Calculated properties

Crystal & Space group & Functional & Cell volume per atom [Å³ per atom] \\
\hline
NbOF3 & P-1 & r²SCAN+rVV10 & 16.6 \\